Within PBE, Ti in Im-3m (at 3 GPa) is found to have a density of states within about 0.2 eV of the Fermi level of 2.212 states/eV per atom and a mean Fermi velocity of 3.053 10⁵ m/s.
Within LDA, ReSeTe in P-6m2, hexagonal is found to have a density of states within about 0.2 eV of the Fermi level of 0.924 states/eV per atom and a largest spin moment on one atom of 0.000 μB.
Within LDA, IrO₄Sr₂ in I4/mmm, tetragonal (using the Sr₂HfO₄ cell parameters) is found to have a density of states within about 0.2 eV of the Fermi level of 0.610 states/eV per atom and a largest spin moment on one atom of 0.000 μB. Measurements on unstrained IrO4Sr2 (I41/acd) find an ordered moment of 0.3 μB (for Ir).
BaGd in Pm-3m, cubic (under biaxial strain of +1% in the (001) plane) was studied in LDA (remark: doubtful), where its density of states within about 0.2 eV of the Fermi level equals 3.454 states/eV per atom and its spin polarisation near the Fermi level equals -48.24 %.